Calculated properties

r2SCAN meta-GGA predicts that Co2F7K2 (space group C2, monoclinic) has a maximum site-projected spin moment of 3.180 μ_B.
GGA-PBEsol gives B2CErNi2 (space group I4/mmm, tetragonal) a maximum site-projected spin moment of 2.543 μ_B.
GGA-PBEsol predicts that CdMgTe2 (space group P3m1) has a softest optical mode frequency at q = 0 (negative if unstable) of 31.36 cm^-1.
GFN1-xTB (tight binding) predicts that AsIn5NP3 (space group Cm, monoclinic) has a Hill shear modulus of 22.85 GPa and a Young's modulus E in the Hill approximation of 61.04 GPa.